Computed values

Calculations on BaPdInSn [R3m] with TM (remark: doubtful: it includes the strain energy of another functional's geometry) yield an enthalpy of formation of -0.60 eV atom⁻¹. With PET-OMat-S (machine-learned potential), we obtain for ZrTiNb2N2 [Pm, monoclinic] an enthalpy of formation of -1.11 eV atom⁻¹.